Simulation summary

Compound & Symmetry & System & Functional & Remark & Result \\
\hline
antiparallel bilayer of MoS2 in AbA CbC stacking & - & site order: bottom to top, uppercase = anion & HSE06 on r2SCAN+rVV10 geometries & not checked against measurements & theoretical electronic band gap 1.76 eV \\
W (110), bare & - & reaction Ta(NMe2)5 → Ta(NMe2)4* + NMe2* (Ta(NMe2)5 = pentakis(dimethylamido)tantalum) at a full inhibitor layer of aniline (bound by aniline → C6H6N* + ½ H2; 2.0 per nm²), lateral cell area: 1.48 nm² & r2SCAN+rVV10 & not checked against measurements; a product has no bond to the surface, and might desorb & reaction energy from the separated reactants to the adsorbed products -0.70 eV \\
hexagonal TaSi2 & P6_222 & silicon-site gold (Au_Si), chemical potentials bounded by the elemental phases or spontaneous vacancy formation, competing compounds not considered & optB86b-vdW on r2SCAN geometries & not checked against measurements & solution energy of Au under Ta-rich conditions, relative to bulk Au 0.67 eV; solution energy of Au under Si-rich conditions, relative to bulk Au 1.35 eV \\
Hf(NEt2)4 adsorbed on Si(100)-(2×1), with one H on each dimer atom & - & coverage 0.42 per nm², intact & rev-vdW-DF2//r2SCAN+rVV10 & not checked against measurements & adsorbate binding energy Eb (more negative = stronger binding) -0.77 eV \\
gas-phase dissociative electron attachment e⁻ + AuMe(PMe3) → Au(PMe3) + CH3⁻ & - & - & ωB97M-V//ωB97X-D3(BJ) & not checked against measurements & 0 K thermochemical limit for the reaction 3.23 eV \\
an extra Nb atom in amorphous W2N & - & relaxed from the largest voids, mean over sites & PBEsol on r2SCAN geometries & not checked against measurements; a learned potential made the glass; the glass settled further at some sites & solution energy relative to bulk Nb -0.87 eV \\
diamond-cubic Ge & Fd-3m & magnesium interstitial (Mg_i), q = +2 & HSE06 & - & Mg self-force constant (same in all directions) 6.2 eV/Å² \\
monoclinic HfO2 & - & fluorine-hydrogen pair (F_O–H_i), charge +1, spin 1/2, on the O site with 3 Hf at a mean 2.08 Å, about C1 symmetry, nucleus: O with 4 Hf at 2.12 to 2.29 Å, 2.13 Å from the atom with the most spin & r2SCAN on HSE06 geometries & this charge is never the stable one; in a test radical the isotropic part was over 25% off the all-electron value & ¹⁷O isotropic hyperfine coupling constant -8.29 MHz; ¹⁷O anisotropic HFCC A_aniso (A∥ = A_iso + 2A_aniso) -6.85 MHz \\